Simulation summary

Calculations on LuVO$_4$ (No. 63) with HSE06 yield a theoretical smallest direct gap of 4.851 eV. In experiments on LuVO4 (I41/amd), the band gap is 3.8 eV (single crystal).
With HSE06, we obtain for B$_7$P$_2$As$_3$Sb$_2$ (No. 160) (+3.6% equibiaxial strain in (11$\bar{2}$0), other strain components zero) a theoretical smallest direct gap of 1.714 eV, an energy relative to the unstrained structure of 39.26 meV/atom and a half-trace of the in-plane stress tensor (compression negative) of 11.38 GPa.